First-principles data

[optB86b-vdW] L12 CoPt₃: DOS within ~0.2 eV of E_F = 1.450 states/eV per atom, average band velocity magnitude at E_F = 3.169 10⁵ m/s, spin polarisation in the vicinity of the Fermi level = -40.68 %, largest atomic spin magnetic moment = 1.927 μ_B [expt.: ordered moment 1.64 μB (Cu3Au type, for Co, atomically ordered)]